Simulation summary

With HISS, we obtain for an Al2Ga-coordinated O replacing an N dangling-bond atom near the Si3N4/Al0.25Ga0.75N interface on the polar faces of Al0.25Ga0.75N (1.0 Å into the Al0.25Ga0.75N from interface 2, the N face, (000-1), of Al0.25Ga0.75N against Si3N4) (remark: one site in one model; shallow levels aren't counted) a stable charge across the gap of Al0.25Ga0.75N of 0.00 e.